We ran harmonic transition-state theory on optB88-vdW//rev-vdW-DF2 on the elementary step *CH3OH → *CH3O + *H on the Ni/Si-terminated (010) facet of NiSi in the cell setting with b < a < c (remark: the same calculation in rev-vdW-DF2 missed its lab check on barriers) and found that its lg(k_fwd/s⁻¹) at 200 °C is 12.7, its lg(k_fwd/s⁻¹) at 300 °C is 12.7, its lg(k_fwd/s⁻¹) at 400 °C is 12.7, its log10 of the reverse rate constant in s⁻¹ at 300 °C, per site at unit coverages is 2.8 and its log10 of the reactive sticking coefficient at 300 °C is 0.0.
We ran RPBE on Cu adatom on Cu(1 ML)/Co(0001), pseudomorphic (remark: the added element's arrangement is assumed) and found that its nearest-neighbor Cu distance at the saddle point of the minimum-barrier hop is 2.37 angstrom, its adatom z coordinate at the saddle point of the easiest hop, with the clean surface's topmost atom at z = 0 is 1.91 angstrom, its q_Bader(TS), lowest-barrier hop is 0.05 e and its magnitude of the adatom's Hirshfeld spin moment at the transition state of the lowest-barrier hop is 0.01 μB.
When the reaction OH* + CF3C2H4SH → C3H4F3S* + H2O on amorphous SiO2 with 4.1 OH per nm² (1.45 nm² cell, gas at 10 Pa) is calculated with transition-state theory on r2SCAN+rVV10 (remark: this method missed its lab check on sticking probabilities; an unconfirmed saddle; one patch of a glass that a learned potential made; the slab has a lower form; with estimated vibrations), the lg(r_net / s⁻¹) per site, competing pathways excluded, T = 150 °C is -10.0, the lg(r_net / s⁻¹) per site, competing pathways excluded, T = 250 °C is -8.4, the lg(r_net / s⁻¹) per site, competing pathways excluded, T = 350 °C is -7.2 and the lg(r_net / s⁻¹) per site, competing pathways excluded, T = 450 °C is -6.4.
We ran LAK on r2SCAN geometries on a Zn atom (bonded to 5 O; to 4 O without the defect; 3.50 Å from the defect) at an O vacancy holding two H (charge 0; as two H on metals; the missing O was bonded to 1 In, 1 Ga and 2 Zn; nearest metals Ga at 1.9 Å, Zn at 2.1 Å, Zn at 3.1 Å, In at 3.3 Å and In at 3.4 Å) in melt-quenched amorphous InGaZnO4 (quench rate 270 K/ps) (remark: such values missed their lab check; a learned potential made the glass; includes a lasting rearrangement of the glass) and found that its ⁶⁷Zn C_Q is -26.9 MHz.
We ran TASK on r2SCAN geometries on Fd-3m Ge_(1−x)B_x with x = 1.56% (6.8×10²⁰ substitutional B atoms per cm³) (periodic array of neutral dopants, at the undoped r2SCAN lattice, no spin-orbit coupling, conduction band edge taken at L) (remark: not checked against measurements) and found that its rigid-band E_V − E_F of the undoped host at the same hole density is 0.361 eV and its rigid-band DOS at E_F of the host at the same p-type carrier concentration is 3.1e+21 per eV per cm³.
When a C interstitial defect in sapphire (Al2O3) (charge +1, spin 1/2, about C1 symmetry, nucleus: Al with 6 O at 1.84 to 2.03 Å, 2.5 Å from the atom with the most spin) is calculated with HSE06 hybrid DFT (remark: this charge is never the stable one), the quadrupole coupling constant C_Q(²⁷Al) is 3.36 MHz, the electric field gradient asymmetry parameter is 0.82, the local spin population from Voronoi analysis is 0.006 electrons, the spin-up minus spin-down s occupation in the atom's PAW sphere is 0.002 electrons, the p-projected spin magnetization within the atom's PAW sphere is 0.001 electrons and the d contribution to the site's PAW-sphere spin magnetisation is 0.002 electrons.
When the gas-phase dissociative ionization e⁻ + BH(NMe3) → BH + NMe3⁺ + 2 e⁻ is calculated with CCSD(T)//ωB97X-D3(BJ) (remark: not checked against measurements; a ground state's spin is unsure), the thermochemical reaction threshold ΔE(0 K) is 8.87 eV.
When an In atom (bonded to 6 O; 3.95 Å from the defect) at an O vacancy holding one H (charge -1; as H on metal; the missing O was bonded to 2 In and 1 Ga; nearest metals In at 1.4 Å, In at 1.9 Å, Ga at 2.2 Å, In at 3.4 Å and In at 3.4 Å) in amorphous InGaO_x (In/Ga = 2/1) is calculated with HSE06 on r2SCAN geometries (remark: such values missed their lab check, which had only other elements; a learned potential made the glass; metals trap two of the electrons, and in HSE06 such forms are almost never as stable as charge +1; the sign means little, as η is near 1), the quadrupole coupling constant C_Q of ¹¹⁵In is 194 MHz.
We ran HSE06 ΔSCF on r2SCAN+rVV10 geometries on a C atom (in C6H6N; bonded to H and 2 C; one of 5 alike) of the adsorbed product of the step OH* + aniline → NHPh* + H2O on bixbyite-phase In2O3(111) after hydroxylation, with 3.4 OH/nm² in bridging positions (coverage 0.56 per nm²) (remark: not checked against measurements; the product may have lower forms) and found that its core-level C 1s binding-energy shift (relative to C bonded to H and 2 C in gaseous aniline, 1.39 and 1.40 Å from its heavy neighbours) is -1.32 eV.
When the initial uptake of bis(ethylcyclopentadienyl)ruthenium after the inhibitor aniline (100 Pa; a full layer wherever it stays) on clean Ru(0001) surface versus an a-Ta2O5 surface with 4.7 OH groups per nm² (precursor at 10 Pa) is calculated with transition-state theory on r2SCAN+rVV10 (no better than guessing on published processes) (remark: this method missed its lab check on sticking probabilities; first steps on ideal surfaces, not a film's selectivity; one patch of a glass that a learned potential made; the limits are for a further step that takes 1 s or no time; the slab has a lower form; this approach missed its lab check on selectivity; uptake on Ru(0001) may be too high; uptake on Ta2O5 is rough), the lower bound on log10 of the ratio of uptake rates, Ru(0001) to Ta2O5, at 150 °C is 0.0 and the upper bound on log10 of the uptake-rate ratio, Ru(0001) to Ta2O5, at 150 °C is 10.2.
We ran r2SCAN-D4//ωB97X-D3(BJ) on gaseous FeH2(CO) (name: carbonyldihydridoiron) (remark: not checked against measurements; a ground state's spin is unsure; not a one-electron transition, so may not be a spectrum's first strong band) and found that its vertical electron affinity is 1.44 eV.
We ran ωB97M-V//r2SCAN+rVV10 with a CCSD(T) cluster correction on the reaction Si-H* + AlMe3 → Si-AlMe2* + CH4 (ligand exchange on a hydrogen-ended surface) on Si(100)-(2×1):H, one H per surface dimer atom (1.18 nm² cell) (remark: not checked against measurements) and found that its activation barrier relative to the adsorbed state is 1.21 eV, its apparent barrier referenced to separated reactants is 0.68 eV, its reverse activation barrier measured from the adsorbed final state is 1.62 eV and its overall reaction barrier, maximum energy rise from any state to a subsequent state, including product desorption is 1.21 eV.